Compound; Symmetry; Case; measured; Functional; Remark; Result
orthorhombic Bi2S2Se; Immm; (101) surface, a half-occupied layer of Se termination above S; -; r²SCAN+rVV10; -; calculated surface gap 1.05 eV
β-O2Pt; -; -; O2Pt (phase not stated): formation enthalpy -133.3 kJ/mol, or -0.4605 eV/atom; DFT-r2SCAN; -; enthalpy of formation -0.62 eV/atom
trigonal ordered ZnTe0.5Se0.5; P3m1; Se-on-Zn antisite, 1b site (1/3, 2/3, 0.47); -; r²SCAN+rVV10 with HSE06 band edges; further charges may be stable; "zero-phonon line energy E_ZPL for capture of a hole by the defect with charge -2 0.90 eV; relaxation energy for hole capture in charge state -2 0.16 eV; average vibrational quantum for hole capture by a center of charge -2 19 meV; HR factor S, lower limit (h⁺ capture, charge state -2) 8.8; classical barrier for nonradiative hole capture in charge state -2 0.84 eV; PL peak position for radiative hole capture by the -2 charge state 0.74 eV"
Ba8Bi4OF2; I4/mmm; (101) surface, ending in BaO over Ba, from the bulk band edges; -; DFT-HSE06; -; EA 1.41 eV
alpha-Al2O3; R-3c; F on O's site next to La on Al's site; -; DFT-HSE06; -; "E_bind (isolated defects minus complex) for E_F = E_v + E_g/2 0.43 eV; E_bind (isolated defects minus complex) for neutral defects 1.16 eV"
high-temperature clinoenstatite (MgSiO3); C2/c; (010) surface, ending in half a plane of O over Mg; -; DFT-r2SCAN; -; outward shift δz of outer O atoms with respect to mid-slab 0.04 Å
orthorhombic Al6Mn; -; (110) surface, Al termination above 2 Al; -; DFT-r2SCAN; -; sphere-integrated magnetic moment of the topmost manganese atoms 2.30 μB
MnPtCl6; C2; -; -; r²SCAN+U+rVV10; -; calculated E_gap 1.54 eV
cubic AgMg2Sc; F-43m; (100) surface, a half-occupied layer of ScMg termination above MgAg; -; DFT-r2SCAN; -; E_vac − E_F 3.33 eV
SmIrSb; Pnma; (100) surface, ending in Sm over Sb; -; DFT-r2SCAN; -; surface energy per unit area 1.16 J m-2
β-O5V2; P21/m; O self-interstitial, Δμ from equilibrium with the host's decomposition products; -; r²SCAN+rVV10 with HSE06 band edges; -; "E_f(q = +2, E_F = E_VBM) -0.40 eV; E_f(q = +1, E_F = E_VBM) 0.09 eV; E_f(q = 0, E_F = E_VBM) 2.09 eV; E_f(q = -1, E_F = E_VBM) 5.85 eV; E_f(q = -2, E_F = E_VBM) 8.23 eV"
trigonal Ag2BaMgO8V2; P-3; O vacancy, 6g (0.09, 0.33, 0.68); -; r²SCAN with HSE06 band edges; -; "number of unpaired electrons in the +2 charge state 0.00; number of unpaired electrons in the +1 charge state 1; number of unpaired electrons in the 0 charge state 0.00; number of unpaired electrons in the -1 charge state 1"
triclinic C26H36Cd2N2S6; P-1; (-111) surface, H (out of HS) termination above H, C (out of CH), a half-occupied layer of H, H (out of CH), H2S, C, S (out of HS) and CdNH2; -; r²SCAN+rVV10; -; surface energy per unit area 0.19 J m-2
CsAuTe; Pmma; (001) surface, ending in CsTe over 2 Au, from the bulk band edges; -; r²SCAN+rVV10; -; ionization potential 3.68 eV
monoclinic Al2GaP3; Cc; neutral Ga vacancy, Ga-rich; -; DFT-r2SCAN; -; formation energy E_f 4.95 eV
calcite-type GaBO3; R-3c; (10-14) surface, ending in O over GaBO, from the bulk band edges; -; DFT-r2SCAN; -; EA 3.46 eV
monoclinic C3N2Zr6; C2/m; (001) surface, 2 N termination above 3 Zr and, on the other side, 3 Zr termination above 3 C; -; DFT-r2SCAN; -; "mean surface excess energy per unit area 2.63 J m-2; mean tensile surface stress averaged over in-plane directions -0.9 N/m"
L12 MnNi3; Pm-3m; dilute Cu impurity; -; DFT-r2SCAN; it replaces Ni; "dissolution energy at saturation 0.14 eV; volume difference relative to the pure host 1.2 Å³ per solute atom; magnetic moment m of the solute 0.1 μB"
zinc blende BP; F-43m; (100) surface, a half-occupied layer of P termination above B; -; DFT-r2SCAN; -; E_vac − E_F 5.42 eV
cubic CaIn2O4; Fd-3m; interstitial H atom; -; DD-RSH-CAM; -; "ε(0/+1) − E_v 4.89 eV; E_c − ε(0/+1) 0.05 eV"
rock-salt SrSe; Fm-3m; Na on Sr's site; -; r²SCAN+rVV10 with HSE06 band edges; further charges may be stable; "ZPL energy for electron capture by the 0 charge state 2.67 eV; reorganization energy for electron capture by the q = 0 defect 0.37 eV; average phonon energy ⟨ħω⟩ for electron trapping at a defect of charge 0 20 meV; Huang–Rhys factor S (lower bound, electron capture, q = 0) 18.6; classical nonradiative multiphonon (NMP) barrier for electron capture in charge state 0 3.61 eV; luminescence peak if a centre of charge 0 captures an electron radiatively 2.30 eV"
tetragonal Cu2FeSe4Sn; I-42m; (101) surface, Sn termination above Se, from the bulk band edges; -; DFT-r2SCAN; -; EA 4.22 eV
orthorhombic BBa2FN2; Pnma; F-on-N antisite, on the 4c site with fractional coordinates (0.31, 0.25, 0.74); -; r²SCAN with HSE06 band edges; -; "number of unpaired electrons in the +2 charge state 0.00; number of unpaired electrons in the 0 charge state 0.00; number of unpaired electrons in the -1 charge state 1; number of unpaired electrons in the -2 charge state 2"
tetragonal Hf2InPd2Sb; I-42d; (101) surface, Pd termination above HfSb, from the bulk band edges; -; DFT-r2SCAN; -; EA 3.71 eV